Simulation summary

r²SCAN + SOC run on Ba2Zn2P2O (C2/m), electrons finished: S (600 K, doping 1e+18 cm⁻³) = -475 μV K⁻¹, S (600 K, doping 1e+19 cm⁻³) = -280 μV K⁻¹, S (600 K, doping 1e+20 cm⁻³) = -112 μV K⁻¹
r²SCAN run on La2Se3O9 (Pnma, #62) finished: electron Fröhlich parameter α_e = 5.67, hole–LO-phonon Fröhlich coupling α_h = 5.77, ⟨ħω_LO⟩ = 45 meV
r²SCAN run on double perovskite IrCaSr2O6, at 600 K finished: κ_lat (a axis) = 1.6 W m⁻¹ K⁻¹, κ_lat (b axis) = 1.5 W m⁻¹ K⁻¹, κ_L along c = 1.8 W m⁻¹ K⁻¹
r²SCAN + SOC run on In3Co (P42/mnm, #136) (remark: The undoped crystal's own electrons and holes change the coefficient by 10 μV/K or more up to 10²¹ per cm³ at 300 K, up to 10²¹ at 600 K and up to 10²¹ at 900 K, and the second set's often at heavier doping and lower temperature too. Those values, of which some even have their sign reversed, hang on the overlap, and on giving electrons and holes the same relaxation time) finished: undoped conductivity σ divided by scattering time τ at 300 K = 98 ×10¹⁸ per Ω m s, undoped conductivity σ divided by scattering time τ at 600 K = 99 ×10¹⁸ per Ω m s, undoped conductivity σ divided by scattering time τ at 900 K = 100 ×10¹⁸ per Ω m s